DFT results

Formula & Symmetry & Case & Functional & Remark & Result \\
\hline
α-quartz SiO2(0001) with 9.7 geminal silanols per nm² & - & band of the O-H stretch of hydrogen-bonded OH bonded to Si (the higher in wavenumber of 2 such; 7 modes per cell), cell area 1.4 nm² & r2SCAN+rVV10 & such values missed their lab check in r2SCAN+rVV10 & harmonic vibrational frequency (intensity-weighted average) 3563 cm⁻¹; harmonic wavenumber after deuteration (H → D) 2596 cm⁻¹ \\
amorphous InGaZnO4 quenched at 270 K/ps & - & H atom (of a hydroxyl; nearest O at 0.979 and 2.11 Å; its O has Zn at 2.04 Å (which has 4 O), Zn at 2.08 Å (4 O), Ga at 2.17 Å (3 O)) at interstitial H (charge -1; as a hydroxyl; nearest metals Zn at 2.4 Å, Zn at 2.5 Å, Ga at 2.5 Å, Zn at 2.9 Å and Zn at 3.1 Å) & r2SCAN & such values missed their lab check, which had only other elements; a learned potential made the glass; metals trap two of the electrons, and in HSE06 such forms are almost never as stable as charge +1 & ²H quadrupole coupling C_Q (eQV_zz/h) 0.254 MHz; asymmetry parameter of the nuclear quadrupole interaction 0.06 \\
alpha-Al2O3 & R-3c & interstitial Ta & G0W0 from r2SCAN + r2SCAN relaxation energies & a lower state may be missing; the guest may have taken a host atom's site; spin-orbit coupling matters here, and is left out; less sure for a partly filled d or f shell; an unsure finite-size correction; the host's gap may be too narrow; not converged with the cell's size; not checked against measurements & (+5/+4) CTL above the VBM 3.75 eV; (+4/+3) CTL above the VBM 4.86 eV \\
hydroxylated monoclinic HfO2(-111), with 2.3 terminal OH and 2.3 bridging OH per nm² & - & C atom (in C3H7Cl2Si; bonded to 2 H and 2 C) of reacted Si(nPr)Cl3 (split into C3H7Cl2Si (on Hf and O) and Cl (on Hf)), coverage 0.76 per nm² & r2SCAN ΔSCF on r2SCAN+rVV10 geometries & its lab check passed, but had no case like this; other products may be lower & C 1s binding energy (referenced to the vacuum level of the adsorbate-free surface, calibrated to one measured line) 289.52 eV \\
P at the (21-31) twin boundary in hcp Ru & - & one solute atom per 0.93 nm² & r2SCAN & only its sign was checked against measurements; the host has moments that may be an artifact & solute-induced change in the work of separation per solute atom in the Rice-Wang model, lowest-energy site on either fracture surface (negative = embrittling) -1.35 eV; change in ideal work of separation per area, solute in its most stable free-surface site on either side -0.23 J/m^2 \\